Computed values

According to r2SCAN meta-GGA, interstitial He diffusion in orthorhombic ZrSi2 (Cmcm, #63) (2D migration within the (010) plane, highest saddle point, He with 1 Zr + 2 Si neighbours, host Si relaxed off-site) (remark: rough, from a coarse k-mesh) has a relaxation volume of 12.6 Å³. According to HSE06 hybrid DFT, the Be_Ga defect in GaAs (ground-state configuration in each charge state) has a relaxation volume (charge -1, Fermi level at the valence band top) of -13.3 Å³, a relaxation volume (charge -1, Fermi level at the conduction band bottom) of -32.1 Å³, a slope of the formation energy with tensile biaxial strain in the (001) plane (charge -1, Fermi level at the valence band top) of 69 meV/% and a slope of the formation energy with tensile strain under uniaxial stress along [110] (charge -1, Fermi level at the valence band top) of 34 meV/%. According to r2SCAN meta-GGA, interstitial B diffusion in tetragonal MoSi2 (I4/mmm, #139) (highest saddle point on the [001] migration path, B adjacent to 6 Si and 2 Mo) (remark: rough, from a coarse k-mesh) has a relaxation volume of 11.6 Å³. According to HSE06 hybrid DFT, the P_C-N_C associate in 4H-SiC (ground-state configuration in each charge state) (remark: not checked against measurements) has a relaxation volume (charge +1, Fermi level at the valence band top) of 9.5 Å³, a relaxation volume (charge +1, Fermi level at the conduction band bottom) of 9.9 Å³, a slope of the formation energy with tensile biaxial strain in the (001) plane (charge +1, Fermi level at the valence band top) of -279 meV/%, a slope of the formation energy with tensile strain under uniaxial stress along [100] (charge +1, Fermi level at the valence band top, minimum over orientations) of -121 meV/% and a slope of the formation energy with tensile strain under uniaxial stress along [100] (charge +1, Fermi level at the valence band top, maximum over orientations) of -91 meV/%. According to r2SCAN meta-GGA, S bound to the Si vacancy in hexagonal Ti5Si3 (P63/mcm, #193) (9 Ti and 2 Si around the sulfur atom) (remark: rough, from a coarse k-mesh) has a relaxation volume of -3.7 Å³. According to r2SCAN meta-GGA, S trapped at a vacancy of Ta in TaC (Fm-3m) (S next to 5 Ta and 6 C, host C displaced off the lattice sites) (remark: rough, from a coarse k-mesh) has a relaxation volume of 5.0 Å³. At the DD-r2SCAN level, the v_O-Al_Sc associate in cubic Sc2O3 (Ia-3, #206) (ground-state configuration in each charge state) (remark: not checked against measurements) shows a relaxation volume (charge +1, Fermi level at the valence band top) of -7.3 Å³ and a relaxation volume (charge +1, Fermi level at the conduction band bottom) of -6.0 Å³. At the DFT (PBEsol) level, the v_Sn-Ge_Sn associate in rutile SnO2 (P42/mnm, #136) (in the most stable geometry along its diffusion pathway) (remark: depends on the cell's size; a rival form or path lies close; not checked against measurements) shows a relaxation volume (charge -4, Fermi level at the valence band top) of 1.9 Å³ and a relaxation volume (charge -4, Fermi level at the conduction band bottom) of -32.5 Å³. At the HSE06 hybrid DFT level, the Te_P-Si_Ga associate in GaP (ground-state configuration in each charge state) (remark: the pair may not be bound; not checked against measurements) shows a relaxation volume (charge +2, Fermi level at the valence band top) of 14.7 Å³, a relaxation volume (charge +2, Fermi level at the conduction band bottom) of 8.2 Å³, a slope of the formation energy with tensile biaxial strain in the (001) plane (charge +2, Fermi level at the valence band top) of -92 meV/%, a slope of the formation energy with tensile strain under uniaxial stress along [110] (charge +2, Fermi level at the valence band top, minimum over orientations) of -49 meV/% and a slope of the formation energy with tensile strain under uniaxial stress along [110] (charge +2, Fermi level at the valence band top, maximum over orientations) of -41 meV/%. At the r2SCAN meta-GGA level, the Mg_Al-Hf_Al associate in theta-Al2O3 (ground-state configuration in each charge state) (remark: not checked against measurements) shows a relaxation volume (charge -1, Fermi level at the valence band top) of 16.9 Å³ and a relaxation volume (charge -1, Fermi level at the conduction band bottom) of 9.7 Å³. At the r2SCAN meta-GGA level, the F_i-Sn_Ga associate in GaN (ground-state configuration in each charge state) (remark: not checked against measurements) shows a relaxation volume (charge +1, Fermi level at the valence band top) of 17.6 Å³, a relaxation volume (charge +1, Fermi level at the conduction band bottom) of 23.3 Å³, a slope of the formation energy with tensile biaxial strain in the (001) plane (charge +1, Fermi level at the valence band top) of -276 meV/%, a slope of the formation energy with tensile strain under uniaxial stress along [100] (charge +1, Fermi level at the valence band top, minimum over orientations) of -108 meV/% and a slope of the formation energy with tensile strain under uniaxial stress along [100] (charge +1, Fermi level at the valence band top, maximum over orientations) of -85 meV/%. According to HSE06 hybrid DFT, a pair made of the vanadium interstitial and Au at a substitutional site in Si (ground-state configuration in each charge state) (remark: the spin is unsure) has a relaxation volume (charge +1, Fermi level at the valence band top) of 10.6 Å³, a relaxation volume (charge +1, Fermi level at the conduction band bottom) of 7.7 Å³, a slope of the formation energy with tensile biaxial strain in the (001) plane (charge +1, Fermi level at the valence band top, minimum over orientations) of -130 meV/%, a slope of the formation energy with tensile biaxial strain in the (001) plane (charge +1, Fermi level at the valence band top, maximum over orientations) of 16 meV/%, a slope of the formation energy with tensile strain under uniaxial stress along [110] (charge +1, Fermi level at the valence band top, minimum over orientations) of -61 meV/% and a slope of the formation energy with tensile strain under uniaxial stress along [110] (charge +1, Fermi level at the valence band top, maximum over orientations) of 8 meV/%. According to RPBE, the Ge_Fe defect in alpha-Fe (remark: this method missed its lab check) has a relaxation volume of 5.0 Å³, a slope of the formation energy with tensile biaxial strain in the (110) plane of -62 meV/% and a slope of the formation energy with tensile strain under uniaxial stress along [100] of -16 meV/%. According to DD-r2SCAN, the Li_Mg-Ga_Mg associate in MgO (ground-state configuration in each charge state) (remark: the pair may not be bound; not checked against measurements) has a relaxation volume (charge -2, Fermi level at the valence band top) of 16.1 Å³, a relaxation volume (charge -2, Fermi level at the conduction band bottom) of -4.6 Å³, a slope of the formation energy with tensile biaxial strain in the (001) plane (charge -2, Fermi level at the valence band top, minimum over orientations) of -256 meV/%, a slope of the formation energy with tensile biaxial strain in the (001) plane (charge -2, Fermi level at the valence band top, maximum over orientations) of -251 meV/%, a slope of the formation energy with tensile strain under uniaxial stress along [110] (charge -2, Fermi level at the valence band top, minimum over orientations) of -126 meV/% and a slope of the formation energy with tensile strain under uniaxial stress along [110] (charge -2, Fermi level at the valence band top, maximum over orientations) of -109 meV/%. At the r2SCAN meta-GGA level, the Ca_Ga-Be_Ga associate in β-Ga2O3 (C2/m, #12) (ground-state configuration in each charge state) (remark: the pair may not be bound; not checked against measurements) shows a relaxation volume (charge -2, Fermi level at the valence band top) of 6.1 Å³, a relaxation volume (charge -2, Fermi level at the conduction band bottom) of -8.3 Å³, a slope of the formation energy with tensile biaxial strain in the (001) plane (charge -2, Fermi level at the valence band top) of -130 meV/% and a slope of the formation energy with tensile strain under uniaxial stress along [100] (charge -2, Fermi level at the valence band top) of -43 meV/%. At the r2SCAN meta-GGA level, the Li_Ti defect in cubic TiC (remark: not checked against measurements) shows a relaxation volume of 0.9 Å³, a slope of the formation energy with tensile biaxial strain in the (001) plane of -21 meV/% and a slope of the formation energy with tensile strain under uniaxial stress along [100] of -9 meV/%. At the r2SCAN meta-GGA level, the v_Ca-O_i associate in cubic Al2Ca (Fd-3m, #227) shows a relaxation volume (192-site supercell) of 3.5 Å³, a distance from the defect atom to the nearest Al atom of 1.81 Å, a distance from the O defect atom to the center of the vacant site of 3.25 Å and a Bader charge of the O defect atom of -1.77 e. According to DFT (PBEsol), the Ru_i defect in tetragonal ZrSiO4 (I41/amd, #141) (in the most stable geometry along its diffusion pathway) (remark: a rival form or path lies close; not checked against measurements) has a relaxation volume (charge +1, Fermi level at the valence band top) of 8.7 Å³ and a relaxation volume (charge +1, Fermi level at the conduction band bottom) of 12.9 Å³. According to r2SCAN meta-GGA, the v_Ni-O_i associate in orthorhombic Al3Ni (Pnma, #62) has a relaxation volume (192-site supercell) of 3.1 Å³, a distance from the defect atom to the nearest Al atom of 1.82 Å and a distance from the O defect atom to the center of the vacant site of 2.16 Å. According to DD-r2SCAN, the v_Zr-Ta_Zr associate in monoclinic ZrO2 (P21/c, #14) (ground-state configuration in each charge state) (remark: not checked against measurements) has a relaxation volume (charge -3, Fermi level at the valence band top) of 4.2 Å³, a relaxation volume (charge -3, Fermi level at the conduction band bottom) of 3.3 Å³, a slope of the formation energy with tensile biaxial strain in the (001) plane (charge -3, Fermi level at the valence band top) of -152 meV/% and a slope of the formation energy with tensile strain under uniaxial stress along [100] (charge -3, Fermi level at the valence band top) of -140 meV/%. At the HSE06 hybrid DFT level, the La_Hf-C_O associate in monoclinic HfO2 (P21/c, #14) (ground-state configuration in each charge state) (remark: not checked against measurements) shows a relaxation volume (charge -1, Fermi level at the valence band top) of 17.5 Å³, a relaxation volume (charge -1, Fermi level at the conduction band bottom) of 17.4 Å³, a slope of the formation energy with tensile biaxial strain in the (001) plane (charge -1, Fermi level at the valence band top) of -291 meV/% and a slope of the formation energy with tensile strain under uniaxial stress along [100] (charge -1, Fermi level at the valence band top) of -73 meV/%. At the r2SCAN meta-GGA level, the v_Ag-Ga_Ag associate in Ag (in the most stable geometry along its diffusion pathway) (remark: the same calculation in PBEsol missed its lab check) shows a relaxation volume of -7.2 Å³. According to r2SCAN meta-GGA, the Cu_i-Hf_Si associate in low quartz (SiO2) (ground-state configuration in each charge state) (remark: not checked against measurements) has a relaxation volume (charge +1, Fermi level at the valence band top) of 26.9 Å³, a relaxation volume (charge +1, Fermi level at the conduction band bottom) of 41.8 Å³, a slope of the formation energy with tensile biaxial strain in the (001) plane (charge +1, Fermi level at the valence band top) of -121 meV/%, a slope of the formation energy with tensile strain under uniaxial stress along [100] (charge +1, Fermi level at the valence band top, minimum over orientations) of -80 meV/% and a slope of the formation energy with tensile strain under uniaxial stress along [100] (charge +1, Fermi level at the valence band top, maximum over orientations) of 10 meV/%. According to r2SCAN meta-GGA, the Fe_Ge defect in argutite (GeO2) (ground-state configuration in each charge state) (remark: not checked against measurements) has a relaxation volume (charge 0) of -1.5 Å³.